Simulation summary

According to r2SCAN+D3(BJ), triclinic Ag$_{2}$HgSnS$_{2}$TeSe (space group No. 1) has an alloy formation enthalpy from the C2 parent compounds Ag$_{2}$HgSnS$_{2}$Se$_{2}$ and Ag$_{2}$HgSnS$_{2}$Te$_{2}$ of 1.686 meV/atom.